At the SevenNet-0 (machine-learned potential) level, InSbOF<sub>5</sub> (C2/m) (shear strain of +6.75% between the [001] and [010] directions) shows a strain-induced change in total energy of 2.663 meV atom⁻¹ and a shearing stress (τ) of 0.852 GPa. According to PET-OMat-S (machine-learned potential), ordered Hf<sub>0.4</sub>Zr<sub>0.2</sub>Ti<sub>0.4</sub>N (R3m) (ε<sub>biax</sub> = +1.5% in the (0001) plane) has a strain-induced change in total energy of 6.438 meV atom⁻¹ and an average in-plane stress (tensile positive) of 6.176 GPa. At the rigid-ion Morse (force field) level, TiSiO<sub>4</sub> (C2) (ε<sub>biax</sub> = +1% in the (100) plane) shows a strain-induced change in total energy of 0.284 meV atom⁻¹ and an average in-plane stress (tensile positive) of 0.256 GPa. According to PBEsol, ordered InP<sub>0.8</sub>Sb<sub>0.2</sub> (R3m) (ε<sub>biax</sub> = -1% in the (0001) plane) has a strain-induced change in total energy of 2.141 meV atom⁻¹ and an average in-plane stress (tensile positive) of -1.265 GPa.